{"formula": "ZrS2", "case": "ultrathin sheet, 2L, θ = 180°, S aligned over a deeper S atom", "xc": "LDA", "remark": "doubtful", "ionization energy [eV]": 6.41}
{"formula": "Y2Te2Se", "case": "ultrathin sheet, 180°-twisted bilayer, Te-on-Y stacking", "xc": "PBE+D3(BJ)", "remark": "doubtful", "ionization energy [eV]": 5.69}